reaction CF₃CH₂CF₃(g) + e⁻ → CF₃CHCF₃⁻(g) + H(g), parent molecule: 1,1,1,3,3,3-hexafluoropropane by r2SCAN-D4//ωB97X-D3(BJ) (remark: not checked against measurements) -> thermochemical threshold energy at 0 K 1.79 eV
gas-phase dissociative ionization e⁻ + InMe(OtBu) → InMe + OtBu⁺ (rearranged) + 2 e⁻ by r2SCAN-D4//ωB97X-D3(BJ) (remark: not checked against measurements) -> thermochemical threshold energy at 0 K 7.95 eV
ionizing collision of an electron with a free RuH₃ molecule producing RuH₂ + H⁺ + 2e by r2SCAN-D4//ωB97X-D3(BJ) (remark: not checked against measurements) -> thermochemical threshold energy at 0 K 16.23 eV
gas-phase dissociative electron attachment e⁻ + (SiMe2OMe)2O → CH3Si(O)(CH3)OCH3 + SiMe2(OMe)⁻, parent molecule: 1,3-dimethoxytetramethyldisiloxane by r2SCAN-D4//ωB97X-D3(BJ) (remark: not checked against measurements) -> thermochemical threshold energy at 0 K 4.94 eV
ionizing collision of an electron with a free NiFCl molecule producing NiCl + F⁺ + 2e by PBE0-D3(BJ)//ωB97X-D3(BJ) (remark: not checked against measurements) -> thermochemical threshold energy at 0 K 22.11 eV
the gas-phase dissociative electron attachment e⁻ + CF3COF → CF3CO + F⁻, parent molecule: trifluoroacetyl fluoride by PBE0-D3(BJ)//ωB97X-D3(BJ) (remark: not checked against measurements) -> thermochemical threshold energy at 0 K 1.81 eV
the gas-phase dissociative electron attachment e⁻ + Ti(tBu)Cl3 → Ti(tBu)Cl2⁻ (rearranged) + Cl by B2GP-PLYP-D3(BJ)//ωB97X-D3(BJ) (remark: not checked against measurements) -> thermochemical threshold energy at 0 K 3.09 eV
reaction ZrH₂Cl(g) + e⁻ → ZrH₂⁻(g) + Cl(g) by ωB97M-V//ωB97X-D3(BJ) (remark: not checked against measurements; a structure keeps a stray imaginary mode) -> thermochemical threshold energy at 0 K 4.65 eV
gas-phase dissociative electron attachment e⁻ + AlH2(iBu) → AlH(iBu)⁻ + H by ωB97M-V//ωB97X-D3(BJ) (remark: not checked against measurements) -> thermochemical threshold energy at 0 K 2.56 eV
gas-phase ion-pair formation e⁻ + IrMe → Ir⁻ + CH3⁺ + e⁻ by PBE0-D3(BJ)//ωB97X-D3(BJ) (remark: not checked against measurements) -> thermochemical threshold energy at 0 K 11.35 eV
the gas-phase dissociative ionization e⁻ + AlBr3(py) → AlBr2(py) + Br⁺ + 2 e⁻, py: pyridine by PBE0-D3(BJ)//ωB97X-D3(BJ) (remark: not checked against measurements) -> thermochemical threshold energy at 0 K 16.21 eV
gas-phase EI fragmentation of Zn(allyl) giving [allyl]⁺ + Zn + 2e⁻ by PBE0-D3(BJ)//ωB97X-D3(BJ) (remark: not checked against measurements) -> thermochemical threshold energy at 0 K 8.29 eV
Si⁺ + I + 2e⁻ channel of gas-phase SiI electron ionization by PBE0-D3(BJ)//ωB97X-D3(BJ) (remark: not checked against measurements) -> thermochemical threshold energy at 0 K 11.33 eV
gas-phase DEA reaction FeF₂(CO)₂ + e⁻ → FeF(CO)₂ + F⁻ by B2GP-PLYP-D3(BJ)//ωB97X-D3(BJ) (remark: not checked against measurements; a ground state's spin is unsure; spin-contaminated) -> thermochemical threshold energy at 0 K 1.41 eV
gas-phase dissociative electron attachment e⁻ + RuCp(allyl)(CO) → RuCp(CO) + allyl⁻ by ωB97M-V//ωB97X-D3(BJ) (remark: not checked against measurements) -> thermochemical threshold energy at 0 K 3.08 eV
dissociative electron attachment to gas-phase Ge(OH)₄ forming OH⁻ and Ge(OH)₃ by CCSD(T)//ωB97X-D3(BJ) (remark: not checked against measurements) -> thermochemical threshold energy at 0 K 2.83 eV
the gas-phase dissociative electron attachment e⁻ + GaH3 → GaH2 + H⁻ by CCSD(T)//ωB97X-D3(BJ) (remark: not checked against measurements) -> thermochemical threshold energy at 0 K 2.72 eV
dissociative electron ionisation of an isolated TaH₂F₃ molecule into TaH₂F₂⁺, atomic fluorine and 2 outgoing electrons by B2GP-PLYP-D3(BJ)//ωB97X-D3(BJ) (remark: not checked against measurements) -> thermochemical threshold energy at 0 K 13.82 eV
gas-phase DEA reaction WHCl₂ + e⁻ → WCl₂ + H⁻ by PBE0-D3(BJ)//ωB97X-D3(BJ) (remark: not checked against measurements; a ground state's spin is unsure) -> thermochemical threshold energy at 0 K 2.30 eV
dissociative electron ionisation of an isolated SiClBrI molecule into SiBrI⁺, atomic chlorine and 2 outgoing electrons by PBE0-D3(BJ)//ωB97X-D3(BJ) (remark: not checked against measurements) -> thermochemical threshold energy at 0 K 11.87 eV
the gas-phase dissociative electron attachment e⁻ + BCl2(PH3) → BCl(PH3)⁻ (rearranged) + Cl by CCSD(T)//ωB97X-D3(BJ) (remark: not checked against measurements) -> thermochemical threshold energy at 0 K 1.12 eV
reaction ZnBr₂(g) + e⁻ → ZnBr⁻(g) + Br(g) by B2GP-PLYP-D3(BJ)//ωB97X-D3(BJ) (remark: not checked against measurements) -> thermochemical threshold energy at 0 K 1.59 eV
gas-phase dissociative ionization e⁻ + GaCl(OMe) → GaCl + OCH3⁺ (rearranged) + 2 e⁻ by B2GP-PLYP-D3(BJ)//ωB97X-D3(BJ) (remark: not checked against measurements) -> thermochemical threshold energy at 0 K 8.70 eV
gas-phase ion-pair formation e⁻ + Ti(NH2)2(NMe2)2 → Ti(NH2)(NMe2)2⁺ + NH2⁻ + e⁻ by B2GP-PLYP-D3(BJ)//ωB97X-D3(BJ) (remark: not checked against measurements) -> thermochemical threshold energy at 0 K 8.83 eV